{"formula": "OH-terminated α-cristobalite SiO₂(101) (single silanols, 4.9 OH/nm²)", "case": "reaction Mo(CO)6 → Mo(CO)5* + CO, 1.63 nm² supercell", "xc": "optB88-vdW//r²SCAN+rVV10", "remark": "r2SCAN+rVV10 missed its lab check on barriers", "surface reaction barrier starting from the adsorbed state [eV]": 1.29, "saddle-point energy relative to the isolated reactants [eV]": 0.62}
{"formula": "bare TiN(100) slab", "case": "reaction Mo(CO)6 → Mo(CO)5* + CO* at a full inhibitor layer of butylamine (bound by BuNH2 → C4H10N* + ½ H2; 5.6 per nm²), 1.78 nm² supercell", "xc": "r²SCAN+rVV10", "remark": "not checked against measurements; from a constrained structure, not a true saddle; its electronic state is in doubt", "surface reaction barrier starting from the adsorbed state [eV]": 3.88}
{"formula": "β-Si₃N₄(0001) terminated with 6.0 Cl/nm² and 6.0 NH/nm²", "case": "reaction Cl* + Hf(NMe2)4 → NMe2* + HfCl(NMe2)3 (Hf(NMe2)4 = tetrakis(dimethylamido)hafnium), 1.50 nm² supercell", "xc": "r²SCAN+rVV10", "remark": "this method missed its lab check on barriers", "surface reaction barrier starting from the adsorbed state [eV]": 2.00, "saddle-point energy relative to the isolated reactants [eV]": 1.39}
{"formula": "amorphous HfO2 with 6.7 OH per nm², carrying the product of O-H* + Ru(cymene)(chd) → O-Ru(cymene)(chd·H)*", "case": "reaction Ru(cymene)(chd·H)* + H2 → RuH(cymene)(chd·H)* + H* (with that H on an atom that held the fragment), 1.19 nm² cell", "xc": "r²SCAN+rVV10", "remark": "not checked against measurements; a lower path may exist; one patch of a glass that a learned potential made", "surface reaction barrier starting from the adsorbed state [eV]": 1.66, "saddle-point energy relative to the isolated reactants [eV]": 1.53}
{"formula": "bare (110) face of tungsten", "case": "reaction [C4H9S]* + AlEt3 → Et* + [C4H9S]AlEt2 (AlEt3 = triethylaluminium) at a full inhibitor layer of butanethiol (bound by BuSH → C4H9S* + ½ H2; 6.1 per nm²), less one molecule per cell,, 1.48 nm² supercell", "xc": "rev-vdW-DF2//r²SCAN+rVV10", "remark": "not checked against measurements; from a constrained structure, not a true saddle; its electronic state is in doubt; the reference layer relaxed to a lower form", "surface reaction barrier starting from the adsorbed state [eV]": 1.34}
{"formula": "silicon (100)-(2×1) surface in which every dimer carries one NH₂ group and one hydrogen atom (NH₂ always on the same side of the row)", "case": "reaction Si-H* + MoO2Cl2 → Si-(MoO2Cl2·H)*, 1.18 nm² supercell", "xc": "HSE06-D3(BJ)//r²SCAN+rVV10", "remark": "r2SCAN+rVV10 missed its lab check on barriers; an approximate top, which may be no true saddle", "surface reaction barrier starting from the adsorbed state [eV]": 0.99, "saddle-point energy relative to the isolated reactants [eV]": -0.36}